DFT results

Q: What does B1WC give for Cd2HgZn3Te6 (space group P31m)?
A: The E$_{mix}$ (ref. CdZnTe$_{2}$ and HgZnTe$_{2}$, both P3m1) is 0.485 meV per atom.